Simulation summary

Y4HfZrAs5P [Cm] | MACE-MPA-0 (machine-learned potential) | K_0 92 GPa
TaPd2Zn, (110) film, about 8 Å thick, with Rh for the outermost Pd | HSE06 | calculated electronic band gap 0.00 eV
tetragonal Y2VPO8 [I-4m2], substitutional nitrogen on the phosphorus site, on 1 of 4 sublattice sites | r2SCAN+D3(BJ) | ΔE_sub 10.67 eV
SrPtZn [P-6m2], (11-20) surface, 4.3 Å film | PBEsol | surface energy γ 0.89 J/m2
rhombohedral lanthanum aluminate [R-3c], substitutional vanadium on the lanthanum site, on 1 of 8 sublattice sites | r2SCAN | cell spin magnetic moment 2 μB | maximum spin magnetic moment on a single atom 1.867 μB
trigonal NaRhS2(11-20) [P-3m1], 7.2 Å thick film | rSCAN | conduction band minimum below the vacuum level 4.32 eV
hexagonal CaMg6Pr [P-6m2] | PBEsol | average DOS within approximately ±0.4 eV of the Fermi level 1.502 states/eV per atom | spin polarisation in the vicinity of the Fermi level 51.49 % | maximum spin magnetic moment on a single atom 2.332 μB
monoclinic In3GaAl4Sb8 [Pm], neutral vacancy on the antimony sublattice (site 3 of 8), vs. pure elements, 32 atoms/cell | PBEsol | ΔE_f 1.96 eV
tetragonal WRh(110) [P4/mmm], 11.6 Å thick film | PBEsol | surface energy γ 3.43 J/m2
monoclinic Ca2Au9Sn [C2/m], substitutional cadmium on the gold site (6-fold site), on 1 of 27 sublattice sites | r2SCAN+SOC (remark: doubtful: the cells may differ in a second way, such as a distortion that only some of them made, so their differences needn't come from the stated change) | average DOS within approximately ±0.4 eV of the Fermi level 0.345 states/eV per atom
triclinic potassium hydrogen selenite (KHSeO3) [P-1], (001) surface plane, 11.7 Å thick film | LDA | surface energy γ 0.21 J/m2
hexagonal Bi2Si3S9 [P63/m] | PET-MAD-S 1.6 (machine-learned potential) | formation enthalpy -0.56 eV atom⁻¹
ZrZnInAl [Pmmm], Li substituting for Zn, 1 in 8 | HSE06 | ΔE_sub -0.07 eV
W5Ir4Ni [P4/mmm], (101) surface, 10.8 Å film | SOGGA | calculated electronic band gap 0.00 eV
monoclinic MgCdZn3O5 [Cm], neutral cadmium antisite on the zinc site (site 3 of 3), 30-atom simulation cell | HSE06 | calculated widest DOS gap near the Fermi level E_F 2.256 eV | calculated energy separation between the highest filled and lowest empty states 2.256 eV
orthorhombic Hf2ZrN [Pnna] | PBEsol | formation enthalpy -1.02 eV atom⁻¹
Ca4NiO6 [R-3c], Se substituting for O, 1 in 24 | r2SCAN (remark: doubtful: this method may have relaxed the cell to another structure than the given one) | maximum spin magnetic moment on a single atom 0.777 μB
perovskite InCrO3(100), 5.4 Å thick film | HISS (remark: not the ground state) | conduction band minimum below the vacuum level 4.25 eV
tetragonal SrCuGe [P4/nmm], neutral vacancy on the copper sublattice, 24-atom simulation cell | PBEsol | average DOS within approximately ±0.4 eV of the Fermi level 0.558 states/eV per atom
Sb2AsS2, neutral vacancy on the antimony sublattice (3-fold site) in a sheet, 30-atom simulation cell | r2SCAN (remark: doubtful) | work function φ 4.58 eV
α-ZrNCl [Pmmn], sheet, 3 layers | rVV10 | conduction band minimum below the vacuum level 4.74 eV
CoPtSe4 [P1] | SOGGA | average DOS within approximately ±0.4 eV of the Fermi level 0.454 states/eV per atom
tetragonal Ta3Ru4Al(110) [P4/mmm], 4.3 Å thick film | r2SCAN+SOC | average DOS within approximately ±0.2 eV of the Fermi level 0.669 states/eV per atom
hexagonal Ba3FeN3 [P63/m], substitutional carbon on the nitrogen site, on 1 of 12 sublattice sites | MACE-MPA-0 (machine-learned potential) | ΔE_sub 2.14 eV
tetragonal ErCu2Si2 [I4/mmm] | HSE06 | calculated electronic band gap 0.00 eV
Nb6Mo5Pt [C2/m], neutral Nb-on-Mo antisite (site 3 of 3), 24-atom cell | r2SCAN | average DOS within approximately ±0.4 eV of the Fermi level 0.582 states/eV per atom
W2S3Te [C2/m], sheet, 1 layer | PET-MAD-S 1.6+D3(BJ) (machine-learned potential) | cleavage energy E_cl 0.45 J/m2
fcc neptunium dihydride(111), 11.8 Å thick film | PBEsol (remark: not the ground state) | calculated electronic band gap 0.00 eV
monoclinic CaAg6Al6 [C2/m], neutral vacancy on the aluminum sublattice (site 2 of 2), vs. pure elements, 26 atoms/cell | r2SCAN | ΔE_f 0.59 eV
cubic HfPdCuGa(110) [F-43m], 4.4 Å thick film | r2SCAN | average nearest-neighbor distance 2.643 Å | separation of the film's two opposite outermost atomic planes 2.817 Å | minimum atomic pair distance r_min 2.618 Å
monoclinic Sr6ZnIn [C2/m], substitutional potassium on the strontium site (12-fold site), on 1 of 24 sublattice sites | PBEsol | average DOS within approximately ±0.4 eV of the Fermi level 0.937 states/eV per atom
orthorhombic HfZr2Rh2NiAl3(010) [Amm2], 18.2 Å thick film | WC (remark: doubtful: it includes the strain energy of another functional's geometry) | surface energy γ 2.32 J/m2